[HSE06 hybrid DFT] MnFePt2 in I-4m2, No. 119: formation enthalpy = -0.57 eV/atom
[DFT (PBEsol)] Ca2YS3 in P-3m1, No. 164: frequency of the lowest Γ-point optical mode (negative values denote imaginary frequencies) = 121.1 cm-1
[DFT (PBEsol)] Sr3Sc4O9 in R3: static dielectric constant ε_0 = 26.7
[r2SCAN+D3(BJ)] Ta2Pd in P4/nmm: mean atomic volume = 16.7 Å3/atom
[PBEsol+DMFT] Hf4NiSi in I422: largest local d moment surviving at long times in the paramagnet = 0.066 Bohr magnetons, maximum instantaneous local moment of a d shell = 1.048 Bohr magnetons, quasi-particle mass in units of the bare band mass = 1.037
[AM05] La2AgAu in R-3m, No. 166: mean atomic volume = 29.3 Å3/atom
[DFT (PBEsol)] Na2LiTlI4 in Cmmm, No. 65: polycrystalline transverse sound velocity = 1.351 km s⁻¹, Debye temperature Θ_D from the average sound velocity = 140.0 K
[r2SCAN meta-GGA] Cd2Zn3O5 in Imm2, No. 44: frequency of the lowest Γ-point optical mode (negative values denote imaginary frequencies) = 49.84 cm-1, directionally averaged lattice thermal conductivity κ_L at room temperature = 11.62 W m-1 K-1, direction-averaged lattice contribution to the thermal conductivity at room temperature with every element isotopically pure = 12.17 W m-1 K-1
[r2SCAN meta-GGA] Nb2IrPt5 in I4/mmm, No. 139, -2% uniaxial strain along [100]: lattice parameter c = 8.090 Å, density ρ = 18.23 g/cm³, mean distance to the closest neighbouring atom = 2.728 Å, d_min(Ir–first shell) = 2.728 Å, distance from iridium to the furthest atom in its first coordination sphere = 2.811 Å, mean transverse strain ε_trans = 0.626 %
[r2SCAN meta-GGA] SrCaCuGa in Amm2, No. 38: density ρ = 3.908 g/cm³, mean distance to the closest neighbouring atom = 2.788 Å, lattice constant a = 4.373 Å, unit-cell parameter b = 4.505 Å, lattice parameter c = 11.26 Å, mean distance between the copper site and the 2 closest atoms = 2.456 Å
[r2SCAN meta-GGA] Y4Si3Ge5 in C2, No. 5: mean atomic volume = 20.8 Å3/atom
[MACE-MPA-0 (machine-learned potential)] NaFePb2O6 in R3, No. 146: mean atomic volume = 13.5 Å3/atom
[r2SCAN meta-GGA] BaCaBiSbO6 in R3, No. 146 (remark: doubtful): reciprocal of the direction-averaged inverse hole effective mass = 1.276 m₀
[optPBE-vdW] AlGeTe3 in P-31m, No. 162, on the lattice of AlSiTe3 (remark: without LO-TO splitting): maximum zone-center phonon frequency (no LO-TO splitting) = 284 cm-1
[DFT (PBEsol)] TaNb2Ru2N5 in P3m1: mean atomic volume = 10.4 Å3/atom
[HSE06 hybrid DFT] Mg2Hg3Zn3Te8 in P3m1: mean atomic volume = 32.6 Å3/atom